First-principles data

Task: estimate the r²SCAN result for LaNiIrAs2 in P4/nmm.
Answer: nearest neighbours (Ir–As) 2.45 Å, nearest neighbours (Ni–As) 2.46 Å and nearest neighbours (La–Ni) 3.20 Å

Task: estimate the r2SCAN+rVV10 result for C11H13ClF3N3O4S3 in Cc.
Answer: nearest neighbours (C–Cl) 1.73 Å and nearest neighbours (C–S) 1.75 Å